DFT results

With ωB97M-V/C-PCM//B3LYP-D4, we obtain for the aqueous conversion of Si(OH)2(NH2)2 and H3PO4 into NH3 and Si(OH)2(NH2)(OP(O)(OH)2) (undissociated species, c = 1 mol/L, pure H2O as implicit solvent only) (remark: checked against only a few measurements) a Gibbs free energy of reaction at 25 °C of -48.9 kJ/mol.
Calculations on gaseous Ru(C2H5)Cp(CO)2 (partial pressure 10 Pa in 100 Pa of N2) with unimolecular rate theory on ωB97M(2)//PBE0-D3(BJ) (remark: the same calculation in ωB97M-V missed its lab check on main-group rates) yield an upper-limit log10 k_tot (k_tot in s⁻¹), single-step unimolecular dissociation, all channels, 100 °C of -2.3, an upper-limit log10 k_tot (k_tot in s⁻¹), single-step unimolecular dissociation, all channels, 200 °C of 2.0, an upper-limit log10 k_tot (k_tot in s⁻¹), single-step unimolecular dissociation, all channels, 300 °C of 4.7, an upper-limit log10 k_tot (k_tot in s⁻¹), single-step unimolecular dissociation, all channels, 400 °C of 6.1 and a T(k_tot,upper = 0.01 s⁻¹) for one-step unimolecular decomposition of 105 °C.
With PBE0-D3(BJ)//ωB97X-D3(BJ), we obtain for the gas-phase dissociation NiMe2 → NiMe + CH3 (remark: not checked against measurements; a ground state's spin is unsure) a BDE at 0 K of 1.86 eV.
Calculations on the aqueous reaction of water with the ZrO2 model cluster ZrF3-OZr(OH)3 that breaks the Zr–O bond (hydrolysis in pure water, 3 additional explicit water molecules) with r2SCAN-D4/SMD//B3LYP-D4 (remark: this method missed its lab check; the metal has fewer neighbors than in many solids, so may react far more easily than its film; the metal may hold too few waters; ωB97M-V's barriers on metals are below measured ones; forms with a further bridge, which can be much lower, were left out) yield a Gibbs free energy of activation ΔG‡ at 25 °C for the greatest climb from the reactants or any previously reached minimum of 42.8 kJ/mol and a log10 k (Eyring, per bond, k in s⁻¹, 25 °C, pure water) of 5.3.
With optB88-vdW//rev-vdW-DF2, we obtain for gamma-TiH in P42/mmc (remark: not checked against measurements) a heat of formation of -0.39 eV per atom.
Calculations on the gas-phase reaction e + ZnClBr → ZnBr + Cl⁺ + 2e with CCSD(T)//ωB97X-D3(BJ) (remark: not checked against measurements) yield a minimum energy thermochemically required for the reaction at 0 K of 17.34 eV.
With transition-state theory on rev-vdW-DF2//r2SCAN+rVV10, we obtain for the reaction Hf(NMe2)4 → Hf(NMe2)3* + NMe2* (Hf(NMe2)4 = tetrakis(dimethylamido)hafnium) at a full inhibitor layer of C6H6 (bound by C6H6 → C6H5* + ½ H2; 2.7 per nm²) on bare tungsten(110) (at a gas pressure of 10 Pa, in a 1.48 nm² simulation cell) (remark: not checked against measurements; from a constrained structure, not a true saddle; the inhibitors move aside, over an unknown barrier; with estimated vibrations) a log10 of the rate constant from the adsorbed state in s⁻¹ at 250 °C of -20.1.
With PBEsol, we obtain for Ag_6 adsorbed on the (2×2) O(hcp)/Ru(0001) surface at 0.25 ML O coverage (unreacted adsorbed state) (remark: the same calculation in r2SCAN+rVV10 missed its lab check; a larger cell may hold a lower, longer shape) an energy of the heaped or upright form less the flat-lying form of 0.20 eV.
Calculations on SiH3N(CH3)2 adsorbed on Co/Si-terminated CoSi(100) precovered with 1.3 iPr-amd per nm² (1.56 nm² cell, iPr-amd: N,N'-diisopropylacetamidinate) with rev-vdW-DF2 (remark: it may split as it lands) yield a longest Si-H bond length in the adsorbate of 1.81 Å.
Calculations on a Ga vacancy with 3 added H near the amorphous Al2O3/amorphous InGaZnO4 interface (within non-crystalline InGaZnO4, 0.4 Å from interface no. 1) with r2SCAN (remark: one site in one model; a metastable level in HSE06; the same calculation in HSE06 missed its lab check) yield a (+2/+1) charge transition level above the VBM of amorphous InGaZnO4 of 0.33 eV.
Calculations on Mo self-diffusion in bulk bcc Mo with RPBE (remark: the same calculation in r2SCAN missed its lab check) yield a migration barrier of the Mo vacancy of 1.19 eV and a migration barrier of the Mo self-interstitial of 0.04 eV.
With r2SCAN+rVV10 with HSE06 band edges, we obtain for interstitial F in In4AsP3 in P-43m (an ordered alloy, with the pure elements as reservoirs) (remark: a lower state may be missing; not checked against measurements) a ΔHf (EF = E_VBM + Eg/2) of -2.79 eV and a thermodynamically stable charge state at EF = E_VBM + Eg/2 of -1 e.
With detailed balance with unit sticking on r2SCAN+rVV10//rev-vdW-DF2, we obtain for [Al(CH3CH(CH2)CH3)2I] adsorbed on the Al3Sc(111) slab with both Al and Sc in its terminating layer (remark: the same calculation in rev-vdW-DF2 missed its lab check on binding energies; an adsorbate has partly split; some starts fell apart, so it may be short-lived) a log₁₀ of the desorption rate coefficient in s⁻¹ at 200 °C of -3.2, a log₁₀ of the desorption rate coefficient in s⁻¹ at 300 °C of 0.6 and a log₁₀ of the desorption rate coefficient in s⁻¹ at 400 °C of 3.3.
With r2SCAN + T-matrix and Boltzmann transport, we obtain for In on the C site in 4H-carborundum (polytype 4H, C h-site, defect charge +1, spin 2S = 2, no carrier-phonon scattering, N_def = 1×10²⁰ cm⁻³, orientational average) (remark: this method missed its lab check on dopants that give free carriers; leaves out scattering by the defect's spin or reorientation) a lattice thermal conductivity at 300 K with defect scattering from the mass difference only of 160 W m-1 K-1.
Calculations on an isolated [110] wire in vacuum, 0.83 nm in diameter, of tantalum metal in Im-3m (14 atoms per period) with r2SCAN (remark: this method missed its lab check on elements' work functions; magnetic here, unlike the bulk, perhaps spuriously) yield a work function of 3.50 eV.
Calculations on the gas-phase reaction Li(OEt) → LiH + MeCHO with transition-state theory on PBE0-D3(BJ) (remark: not checked against measurements; the saddle lies below the separated products) yield a log10[k∞(200 °C)/s⁻¹] of -5.9, a log10[k∞(300 °C)/s⁻¹] of -1.8 and a log10[k∞(400 °C)/s⁻¹] of 1.0.
Calculations on Te(iPr)2 adsorbed on bare Cu(111) (molecularly adsorbed at 0.67 per nm²) with r2SCAN+rVV10 (remark: this method missed its lab check) yield an adsorption energy (negative if bound) of -1.76 eV.
With PBE0-D3(BJ)//ωB97X-D3(BJ), we obtain for the splitting of a free AlCl2(NiPr2) molecule into neutral AlCl(NiPr2) and Cl fragments (remark: not checked against measurements) a BDE at 0 K of 4.97 eV.
With HSE06, we obtain for a Si dangling bond (backed by three O) with Sb in place of the Si near the interface of SiO2 on Si(001) (within non-crystalline SiO2, 3.1 Å from interface no. 1) (remark: one site in one model) a net spin polarization N↑ − N↓ in charge state 0 of 0.00 μB, a nearest-neighbor distance of the Sb atom, to O, charge state 0 of 1.924 Å and an IAO partial charge on Sb (charge state 0) of 1.58 e.
Calculations on an O atom (neighbours Ga at 1.85 Å (which has 4 O), In at 2.10 Å (5 O), In at 2.19 Å (6 O)) in amorphous indium gallium zinc oxide with an atomic ratio of In:Ga:Zn = 3:1:1 (quenched, defect-free, sample ID 2, 1 eV broadening applied, energy calibrant: measured ZnO peak) with r2SCAN with a full core hole (remark: not checked against measurements; a learned potential made the glass) yield an O K-edge XAS peak cross-section (1st of 2 peaks) of 1.31 Mb and a peak absorption cross section at the oxygen K edge (2nd peak out of 2) of 0.73 Mb.
With B2GP-PLYP-D3(BJ)//ωB97X-D3(BJ), we obtain for the gas-phase dissociative ionization e⁻ + BMe2(NMe2) → BMe2⁺ + NMe2 + 2 e⁻ (remark: not checked against measurements) a minimum energy thermochemically required for the reaction at 0 K of 11.22 eV.
Calculations on an extra Ir atom in amorphous Ta50Si20N30 (relaxed from the largest voids, mean over sites) with r2SCAN (remark: this method missed its lab check; a learned potential made the glass; the glass settled further at some sites; single hops understate the barrier to diffusion) yield an energy barrier of the most facile single hop of 1.52 eV and a dissolution energy at the saddle point of the lowest-barrier hop, relative to bulk Ir of 0.88 eV.
With r2SCAN, we obtain for an O atom (bonded to 2 In and 2 Ga; 3.70 Å from the defect) at interstitial H (charge -1; as H on metal; nearest metals Ga at 1.6 Å, Zn at 2.0 Å, Ga at 2.6 Å, Zn at 3.1 Å and In at 3.2 Å) in underdense amorphous InGaZnO4 of density 5.53 g/cm³ (remark: not checked against measurements; a learned potential made the glass; usually not the lowest form at this charge; without the cell's charged background, about 0.2 eV higher per unit of positive charge; with the core hole its sign may differ) an O 1s binding energy shift in the initial-state approximation, relative to the O mean in the pristine film of -0.56 eV and an initial-state O 1s core-level binding energy shift relative to the same atom in the defect-free structure of -0.23 eV.
With LDA, we obtain for wz-AlN:Zn,Zr with 16.7% Zn and 16.7% Zr as percentages of all cation sites (σ = 0, single SQS configuration, Al32Zn8Zr8N48) (remark: not checked against measurements) a cell parameter a of 3.200 Å and a cell parameter c of 5.011 Å.
Calculations on Ga-vacancy-assisted migration of Ga-site B in gallium(III) nitride (path: the lowest for long-range travel, charge -3) with PBEsol (remark: a rival form or path lies close; not checked against measurements) yield a lowest principal value of the elastic dipole difference, saddle point minus orientation-averaged ground state (positive = expansive) of 3.3 eV, an intermediate principal value of the saddle-point elastic dipole tensor relative to the orientation-averaged ground state (positive = expansive) of 7.2 eV and a highest principal value of the activation elastic dipole tensor (saddle point minus orientation-averaged ground state, positive for expansion) of 13.5 eV.
Calculations on [Cu(C2F3O2)(H2O)5]⁺ in aqueous solution (octahedral, doublet, ligand bound by 1 carboxyl O; ligand, in any protonation state: trifluoroacetate) with B3LYP-D4/C-PCM with 12 explicit outer waters yield a mean length of the Cu–O bonds to the ligand's carboxyl donors of 2.022 Å, a Cu–water bond distance (avg.) of 2.178 Å, a hydrogen-bond number NHB (donor: solute, acceptor: outer waters) of 9 and a number of solute–outer water hydrogen bonds with the solute as acceptor of 5.
With LC-ωPBE-D3(BJ)/SMD//B3LYP-D4, we obtain for the aqueous cleavage of the Si-O bond of Si(CH3)3-OSi(OH)3 (a cluster model of a silylated oxide or low-k film) by water (helped by F⁻) (3 additional explicit water molecules, 1 M etchant, direct pathway without adduct formation) (remark: this method missed its lab check; the change with temperature is unreliable) a log10 of the pseudo-first-order Eyring rate constant per bond in s⁻¹ at 80 °C and 1 mol/L etchant of -6.3.
With transition-state theory with Eckart tunneling on PBE0-D3(BJ)//ωB97X-D3(BJ) (ωB97X-V for some structures), we obtain for the gas-phase silylation reaction MoCl4 + SiHCl3 → Mo(SiCl3)Cl3 + HCl (remark: not checked against measurements) a common logarithm of the high-pressure limiting rate coefficient in cm³ molecule⁻¹ s⁻¹ at 100 °C of -33.1, a common logarithm of the high-pressure limiting rate coefficient in cm³ molecule⁻¹ s⁻¹ at 200 °C of -29.2, a common logarithm of the high-pressure limiting rate coefficient in cm³ molecule⁻¹ s⁻¹ at 300 °C of -26.5 and a common logarithm of the high-pressure limiting rate coefficient in cm³ molecule⁻¹ s⁻¹ at 400 °C of -24.7.
Calculations on the gas-phase reaction Ru(C6H6) + Si(OH)4 → RuH(OSi(OH)3)(C6H6) (second reactant: a molecular model of a silanol, in a model with no Si-H; surface modeled: silica) with ωB97X-V yield an atomic charge of Ru in the first reactant from Hirshfeld population analysis of 0.20 e.
Calculations on the oxidation of the Si–Si bond in the silicon cluster model SiH2(OH)-SiH2SiH3 by HO2⁻ in aqueous solution (3 extra explicit H2O, [etchant] = 1 M, multistep oxidation pathway) with LC-ωPBE-D3(BJ)/SMD//B3LYP-D4 (remark: this method missed its lab check) yield a Gibbs energy change ΔG for forming the prereaction complex from the separated reactants at 25 °C of -4.7 kJ/mol, a Gibbs free energy of the first transition state (Si-O bond formation) relative to the separated reactants at 25 °C of 23.2 kJ/mol, a G_rel of the intermediate (adduct, 25 °C, separated reactants as reference) of -0.5 kJ/mol, a free energy of the second transition state (Si–O bond forming, Si–Si and O–O bonds breaking, hydrogen transfer) with respect to the isolated reactants at 25 °C of 39.7 kJ/mol and a Gibbs free energy of the product complex relative to the separated reactants at 25 °C of -524.4 kJ/mol.
Calculations on La-doped wurtzite AlN with La on 16.7% of cation sites ((0001) film with εxx = εyy = +1% in the film plane, one Al40La8N48 SQS supercell, all dipoles reversed together via the layered hexagonal structure) with HSE06 on r2SCAN+rVV10 geometries (remark: not checked against measurements) yield a ferroelectric switching barrier of 397.2 meV per formula unit.
Calculations on HfO2:In (Pca2₁, 6.25% cation-site substitution, 1.56% of O sites vacant for charge balance) (Hf30In2O63 SQS (one configuration), (111) film, in-plane strain -2% biaxial, single domain, long axis labelled 1, polarization axis labelled 3 with its sense taken from the fluorite parent) with PBEsol (remark: not checked against measurements) yield a second-order elastic constant C44 of 86 GPa, a second-order elastic constant C55 of 89 GPa and a second-order elastic constant C66 of 123 GPa.